First-principles data

compound  symmetry  method  result
RbAu4In2  I4/mcm, tetragonal  r²SCAN  PDOS(EF) of gold 5d orbitals per eV per atom of Au 0.068; PDOS(EF) of indium 5s orbitals per eV per atom of In 0.075; PDOS(EF) of indium 5p orbitals per eV per atom of In 0.52
HfTiN  Pmn21  r²SCAN  PDOS(EF) of hafnium 5d orbitals per eV per atom of Hf 0.43; PDOS(EF) of titanium 3d orbitals per eV per atom of Ti 0.73; PDOS(EF) of nitrogen 2p orbitals per eV per atom of N 0.071